compound, system, theory, remark, "mean reaction energy per adsorbate for forming the adlayer from CH4(g) and H2(g), at 0.8 nm⁻² [eV]", "mean reaction energy per adsorbate for forming the adlayer from CH4(g) and H2(g), at 2.4 nm⁻² [eV]", "mean reaction energy per adsorbate for forming the adlayer from CH4(g) and H2(g), at 9.7 nm⁻² [eV]"
"(112) facet of tetragonal MoSi2, Si-terminated, with adsorbed CH3C", surface cell area 1.24 nm², optB88-vdW//rev-vdW-DF2, not checked against measurements, 1.35, 1.30, 2.29